Formula	Space group	Case	Functional	Electron effective mass [mₑ]
Sr$_2$TeSe$_2$	I4/mmm, No. 139	under 2 GPa pressure	AM05	0.31